Task: estimate the ωB97X-D3(BJ) result for gaseous CF3CHF⁻ (singlet, anion of: 1,2,2,2-tetrafluoroethyl radical).
Answer: least positive Hirshfeld charge on one F atom -0.23 e, most positive Hirshfeld charge on one F atom -0.14 e, Hirshfeld charge on the CH group -0.41 e and Hirshfeld charge on the C atom that bears no H 0.10 e

Task: estimate the ωB97X-D3(BJ) result for gaseous C2HF3⁺ (doublet, cation of: trifluoroethylene).
Answer: least positive Hirshfeld charge on one F atom 0.09 e, most positive Hirshfeld charge on one F atom 0.10 e, Hirshfeld charge on the CH group 0.38 e, Hirshfeld charge on the C atom that bears no H 0.34 e, lowest Hirshfeld spin population on one F atom 0.09 and highest Hirshfeld spin population on one F atom 0.14

Task: estimate the ωB97X-D3(BJ) result for gaseous 2-C5F8⁻ (doublet, anion of: octafluoro-2-pentyne).
Answer: least positive Hirshfeld charge on one F atom -0.12 e, most positive Hirshfeld charge on one F atom -0.08 e, least positive Hirshfeld charge on one C atom -0.28 e, most positive Hirshfeld charge on one C atom 0.18 e, lowest Hirshfeld spin population on one F atom 0.00 and highest Hirshfeld spin population on one F atom 0.01

Task: estimate the ωB97X-D3(BJ) result for gaseous CF3OH⁺ (doublet, cation of: trifluoromethanol).
Answer: least positive Hirshfeld charge on one F atom 0.04 e, most positive Hirshfeld charge on one F atom 0.05 e, Hirshfeld charge on the C atom 0.39 e, Hirshfeld charge on the OH group 0.49 e, lowest Hirshfeld spin population on one F atom 0.00 and highest Hirshfeld spin population on one F atom 0.02

Q: What does ωB97X-D3(BJ) give for gaseous n-C3F7OCF=CF2 (name: perfluoro(propyl vinyl ether))?
A: The least positive Hirshfeld charge on one F atom is -0.07 e, the most positive Hirshfeld charge on one F atom is -0.05 e, the least positive Hirshfeld charge on one C atom is 0.09 e, the most positive Hirshfeld charge on one C atom is 0.22 e and the Hirshfeld charge on the O atom is -0.13 e.

Task: estimate the ωB97X-D3(BJ) result for gaseous c-C4H2F6⁻ (doublet, much stretched, anion of: 1,1,2,2,3,3-hexafluorocyclobutane) (remark: the ion is at best metastable).
Answer: least positive Hirshfeld charge on one F atom -0.48 e, most positive Hirshfeld charge on one F atom -0.10 e, lowest Hirshfeld spin population on one F atom 0.02 and highest Hirshfeld spin population on one F atom 0.27

Task: estimate the ωB97X-D3(BJ) result for gaseous C3F3 (name: trifluoropropargyl radical).
Answer: least positive Hirshfeld charge on one F atom -0.04 e, most positive Hirshfeld charge on one F atom -0.01 e, least positive Hirshfeld charge on one C atom -0.14 e, most positive Hirshfeld charge on one C atom 0.17 e, lowest Hirshfeld spin population on one F atom 0.06 and highest Hirshfeld spin population on one F atom 0.10

Q: What does ωB97X-D3(BJ) give for gaseous Si2F6⁻ (doublet, anion of: hexafluorodisilane)?
A: The least positive Hirshfeld charge on one F atom is -0.28 e, the most positive Hirshfeld charge on one F atom is -0.25 e, the Hirshfeld charge on each Si atom is 0.27 e, the lowest Hirshfeld spin population on one F atom is 0.02, the highest Hirshfeld spin population on one F atom is 0.07 and the Hirshfeld spin population on each Si atom is 0.40.

Task: estimate the ωB97X-D3(BJ) result for gaseous CF3CH=CHF⁻ (doublet, anion of: (E)-1,3,3,3-tetrafluoropropene) (remark: the ion is at best metastable).
Answer: least positive Hirshfeld charge on one F atom -0.20 e, most positive Hirshfeld charge on one F atom -0.13 e, least positive Hirshfeld charge on one CH group -0.30 e, most positive Hirshfeld charge on one CH group -0.17 e, Hirshfeld charge on the C atom that bears no H 0.14 e and lowest Hirshfeld spin population on one F atom 0.01